Calculated properties

Li2Cu5Si4O14 (space group P-1) / HSE06 hybrid DFT (remark: with a line 95% as strong at 993 cm⁻¹) / frequency of the strongest infrared line in HSE06: 907 cm⁻¹
Ag<sub>2</sub>MnNiO<sub>4</sub> (space group P2/m) / HSE06 hybrid DFT / frequency of the strongest infrared line in HSE06: 419 cm⁻¹ / strength of the strongest infrared line in HSE06: 2215 km/mol per formula unit / strength per volume of all the infrared lines in HSE06: 56.35 km/mol per Å³ / share of the strongest infrared line in the strength of all, in HSE06: 42 % / highest vibration at Γ, without the longitudinal shift, in HSE06: 666 cm⁻¹